DFT results

Hf4PdC3 (R-3m) by r²SCAN → wavelength of the dip in R(λ) 390 nm, reflectance at the local minimum of the reflection spectrum 36 %
Sc3Rh4Ga2 (P-3m1) by r²SCAN → wavelength of the dip in R(λ) 450 nm, reflectance at the local minimum of the reflection spectrum 43 %